| crystal | space group | system | method | remark | energy relative to the I4mm ordering with 40% unlike pairs [meV atom⁻¹] |
|---|---|---|---|---|---|
| Au5AgPd2Hf4 | I4mm, no. 107 | I4mm-ordered, unlike-pair fraction 10% | LAK | doubtful: it includes the strain energy of another functional's geometry | 6.876 |